## bare TiN(100), recoil ejection of N from the surface, kick 50° from the outward normal at a random open azimuth to the N atom, which has 5 N-Ti bonds to the surface and is outermost, 0.71 nm² cell at 0 K, one trajectory after a recoil of 12.61 eV
r²SCAN molecular dynamics results
magnetic moment within the N's atomic spheres (at 6.34 fs): 0.00 μB
magnetic moment within the N's atomic spheres (at 12.65 fs): 0.00 μB
magnetic moment within the N's atomic spheres (at 18.67 fs): 0.53 μB
magnetic moment within the N's atomic spheres (at 26.6 fs): 1.02 μB
magnetic moment within the N's atomic spheres (at 37.5 fs): 1.46 μB
magnetic moment within the N's atomic spheres (at 51.65 fs): 1.67 μB